DFT results

Task: estimate the PBEsol on rescaled r2SCAN geometries result for C at a vacancy trap on the Co sublattice of CoTi (Pm-3m) (C coordination: 2 Co + 4 Ti) (remark: not checked against measurements; run without spin, though r2SCAN and PBEsol would make the crystal ferromagnetic; a site further from the vacancy may bind it more).
Answer: binding energy of interstitial C to the vacancy (positive if they attract, without zero-point energy) -0.11 eV and binding energy of interstitial C to the vacancy (positive if they attract, with zero-point energy from r2SCAN) -0.11 eV